Calculated properties

rhodium silicide RhSi [#62], He<sub>i</sub> diffusion, on the way He takes a site of Si and pushes that atom out, at the highest saddle for diffusion along [010], He next to 4 Si and 5 Rh, host Si displaced off the lattice sites
functional: r2SCAN
net Bader charge of helium: -0.12 e
V<sub>Bader</sub>(He): 4.1 Å^3

amorphous GeSe, one He atom, at one cell's lowest site, centred 2.96 Å from the nearest atom of the undisturbed glass, closest contact He to Se 3.08 Å, at rest
functional: r2SCAN+rVV10
remark: a learned potential made the glass
helium partial charge from Bader analysis: -0.03 e
maximum displacement magnitude among the glass matrix atoms: 0.20 Å
glass deformation energy E<sub>def</sub>: 0.02 eV

ruthenium oxide RuO<sub>2</sub> [#136], He interstitial, most stable site, He next to 6 O and 2 Ru
functional: r2SCAN
remark: run without spin, though r2SCAN would give the crystal moments
net Bader charge of helium: -0.05 e
V<sub>Bader</sub>(He): 4.2 Å^3